NiW (space group Pmma) / DFT-r2SCAN / volume per atom 13.1 Å3/atom